First-principles data

* Bi2NiMnO6 (R3): r2SCAN+U electron mass (in the ab plane) 0.69 m_e, electron mass (along c) 0.72 m_e
* monoclinic C₁₄H₁₄Cl₂N₄Pb (P2/c): r2SCAN+rVV10 electron mass (along b) 6.5 m_e, electron mass (at 11° from a) 48 m_e
* monoclinic Cs₂N₂S (C2/c): r2SCAN+rVV10 electron mass (along b) 1.2 m_e, electron mass (at 8° from [101]) 1.3 m_e, electron mass (at 8° from [10−1]) 2.1 m_e
* Rb2Sr(SeO3)2 (R-3m): r2SCAN electron mass (in the ab plane) 1.5 m_e, electron mass (along c) 8.7 m_e